r2SCAN meta-GGA run on Li2PbNpSe4 [P2/m] finished: hole mass (at 16° from the normal to the ab plane) = 0.39 m_e, hole mass (along b) = 0.98 m_e, hole mass (at 16° from a) = 3.1 m_e
r2SCAN meta-GGA run on Zn2HfO4 [No. 12] finished: hole mass (at 30° from the normal to the ab plane) = 1.2 m_e, hole mass (along b) = 1.9 m_e, hole mass (at 30° from a) = 2.0 m_e
r2SCAN+rVV10 run on Bi2Sn3Se6 [No. 166] finished: hole mass (in the ab plane) = 0.35 m_e, hole mass (along c) = 0.34 m_e
r2SCAN meta-GGA run on rhombohedral AgBiSe2 [R-3m] finished: hole mass (in the ab plane) = 0.27 m_e, hole mass (along c) = 0.30 m_e
r2SCAN+U run on AgNiF3 [No. 63] finished: hole mass (along a) = 1.6 m_e, hole mass (along c) = 12 m_e, hole mass (along b) = 36 m_e
r2SCAN meta-GGA run on ordered K1.5Li0.5ZnF4 [No. 164] finished: hole mass (in the ab plane) = 5.1 m_e
r2SCAN+rVV10 run on BaWS4 [No. 88] finished: hole mass (in the ab plane) = 1.5 m_e, hole mass (along c) = 2.1 m_e
r2SCAN meta-GGA run on AgBi2F8 [No. 12] finished: hole mass (along c) = 2.5 m_e, hole mass (along b) = 2.6 m_e, hole mass (normal to the bc plane) = 34 m_e
r2SCAN meta-GGA run on LiLa4AuO8 [Cmmm] finished: hole mass (along c) = 2.9 m_e, hole mass (along a) = 3.0 m_e